First-principles data

dissociative electron capture by gaseous FeI(CO) to give Fe(CO)⁻ and atomic iodine
functional: CCSD(T)//ωB97X-D3(BJ)
remark: not checked against measurements
thermodynamic threshold (T = 0 K): 2.51 eV